thermal ALD of CoSi2 on Si-terminated CoSi2(111) from Co2(CO)8, then SiH3N(CH3)2 (doses: 10 Pa for 2 s then 100 Pa for 10 s, with 5 s purges) was studied in a mean-field microkinetic model on optB88-vdW//rev-vdW-DF2 (worse than guessing on published processes) (remark: this model missed its lab check; growth from the precursor alone may be false; the model has no sink for the precursor's carbon, so any that stays limits growth; saturation is unsure, as dense layers rebuild the surface; self-limited growth, with solid C favoured), where its net Co growth per cycle (300 °C) equals 3.9 atoms/nm² and its net Si growth per cycle (300 °C) equals 7.8 atoms/nm².

Within a mean-field microkinetic model on rev-vdW-DF2 (worse than guessing on published processes), a three-step thermal ALD cycle Co(Me-amd)2 → O2 → NH3 depositing Co on Co(0001) (doses: 10 Pa for 2 s then 100 Pa for 10 s then 100 Pa for 10 s, with 5 s purges, Me-amd: N,N'-dimethylacetamidinate) (remark: this model missed its lab check; may miss an oxide, with no Hubbard U; the model has no sink for the precursor's carbon, so any that stays limits growth; saturation is unsure, as dense layers rebuild the surface; no growth of Co, with solid Co3O4 favoured; that may be false, as this functional puts deposition too far uphill) is found to have a net Co growth per cycle (100 °C) of 0.00 atoms/nm² and a net Co growth per cycle (200 °C) of 0.00 atoms/nm².